{"compound": "(2×2)-O/Ru(0001) (0.25 ML, hcp hollow)", "system": "C atom (bonded to 3 C and Hf; one of 2 alike) of intact adsorbed Hf(MeCp)2Me(OMe), adsorption density 0.57 nm⁻²", "method": "r2SCAN+rVV10", "remark": "at best metastable, as a reacted form is lower", "length of the shortest carbon–carbon bond [Å]": 1.41, "maximum C–C bond length [Å]": 1.48, "length of the C–Hf bond [Å]": 2.58, "Δz above the uppermost heavy atom of the adsorbate-free surface [Å]": 2.5}